Simulation summary

1. Ti3O5(SO3) (space group P1): r2SCAN+U shifted to the HSE06 gap onset of direct absorption at 1 per μm 3.70 eV, theoretical onset above band gap 0.15 eV, onset of direct absorption at 10 per μm 3.93 eV, direct absorption at 589 nm 0.00 per μm, efficiency of an ideal solar cell 0.5 μm thick by direct absorption 0.5 %
2. Sr2Zn2Bi3 (space group Cmcm): r2SCAN+rVV10 nearest neighbours (Zn–Zn) 2.65 Å, nearest neighbours (Zn–Bi) 2.75 Å, nearest neighbours (Sr–Bi) 3.43 Å, nearest neighbours (Sr–Zn) 3.43 Å
3. RbGdTe2 (space group R-3m): r2SCAN+rVV10 net magnetic moment 0.00 μB per atom
4. EuB8O11(OH)4 (space group P21): r²SCAN electrons per atom (filled shells, B 2p) 0.9, band centre from the valence band top (filled shells, B 2p) -9.57 eV, electrons per atom (filled shells, O 2p) 4.2, band centre from the valence band top (filled shells, O 2p) -7.64 eV
5. Ag13Ga2 (space group P-1): r²SCAN mean Bader charge (Ag) -0.04 e, mean Bader charge (Ga) 0.25 e
6. Ag2HgSnF8 (space group P2/m): r²SCAN field gradient Vzz (Ag) 2.71 ×10²¹ V/m², field gradient's asymmetry (Ag) 0.06, field gradient Vzz (Sn) 4.67 ×10²¹ V/m², field gradient's asymmetry (Sn) 0.13
7. Zr6AsCl15 (space group Im-3m): r2SCAN shifted to the HSE06 gap refractive index at long wavelengths 2.72, electronic permittivity 7.37, refractive index at 589 nm 4.18, onset of direct absorption at 1 per μm 1.88 eV, theoretical onset above band gap 0.01 eV, onset of direct absorption at 10 per μm 1.92 eV
8. Fr2Ag2TiS4 (space group P42/mcm): r2SCAN+rVV10 mean Bader charge (Fr) 0.82 e, mean Bader charge (Ag) 0.34 e, mean Bader charge (Ti) 1.75 e, mean Bader charge (S) -1.02 e
9. CuCrTaS4 (space group Imma): r²SCAN formation energy -0.96 eV per atom
10. ZrPd8Sn2 (space group C2/m): r²SCAN states at the Fermi level 0.42 per eV per atom
11. Rb3Cd2CrCl9 (space group C2/m): r2SCAN+U+rVV10 nearest neighbours (Cr–Cl) 2.41 Å, nearest neighbours (Cd–Cl) 2.52 Å, nearest neighbours (Rb–Cl) 3.33 Å
12. Cs2SrThO4 (space group P2/m): r2SCAN shifted to the HSE06 gap refractive index at 589 nm (at 42° from c) 1.87, refractive index at 589 nm (along b) 1.90, refractive index at 589 nm (at 24° from a) 1.92
13. Sr2Pb7O16 (space group R-3): r²SCAN hole mass (in the ab plane) 2.5 m_e, hole mass (along c) 2.9 m_e
14. CdCo(AsO4)(OH) (space group Pnma): r2SCAN+U field gradient Vzz (Cd) -17.0 ×10²¹ V/m², field gradient's asymmetry (Cd) 0.50, field gradient Vzz (Co) 10.6 ×10²¹ V/m², field gradient's asymmetry (Co) 0.21, quadrupole coupling size (Co) 108 MHz, highest NQR line (Co) 23.0 MHz
15. RbBaTaSe4 (space group P21/m): r2SCAN+rVV10 field gradient Vzz (Rb) 0.94 ×10²¹ V/m², field gradient's asymmetry (Rb) 0.38, quadrupole coupling size (Rb) 3.04 MHz, highest NQR line (Rb) 1.56 MHz, field gradient Vzz (Ba) -5.59 ×10²¹ V/m², field gradient's asymmetry (Ba) 0.92
16. C20H10CoN12 (space group P-1): r2SCAN+rVV10 energy above hull 325 meV/atom, cohesive energy 5.39 eV/atom, density 1.61 g/cm³
17. Pu2BrCl3 (space group C2/m): HSE theoretical band gap 0.71 eV
18. SrZn2F6 (space group C2/m): r2SCAN shifted to the HSE06 gap refractive index at long wavelengths 1.44, electronic permittivity 2.06, refractive index at 589 nm 1.44, birefringence at long wavelengths 0.009, birefringence at 589 nm 0.009, Abbe number 95
19. Zr6Fe2Cu (space group Immm): r²SCAN mean Bader charge (Zr) 0.89 e, mean Bader charge (Fe) -1.89 e, mean Bader charge (Cu) -1.58 e
20. RbNiCr2O8 (space group P-3): r2SCAN+U net magnetic moment 0.08 μB per atom
21. Sr4PtCu3 (space group Pmm2): r²SCAN wavelength (dip in reflectance) 410 nm, reflectance (dip in reflectance) 38 %
22. Sr2AgGa3 (space group Pmm2): r²SCAN formation energy -0.48 eV per atom
23. Tl2PbMnBr6 (space group R-3): r2SCAN+U+rVV10 electrons per atom (filled shells, Tl 6s) 2.0, band centre from the valence band top (filled shells, Tl 6s) -3.65 eV, electrons per atom (filled shells, Tl 6p) 0.8, electrons per atom (filled shells, Pb 6s) 2.0, band centre from the valence band top (filled shells, Pb 6s) -6.63 eV, electrons per atom (filled shells, Pb 6p) 1.4
24. AgMgRhCl6 (space group P-31c): r²SCAN mean Bader basin volume (Ag) 19.5 Å³, mean Bader basin volume (Mg) 5.5 Å³, mean Bader basin volume (Rh) 13.3 Å³, mean Bader basin volume (Cl) 26.8 Å³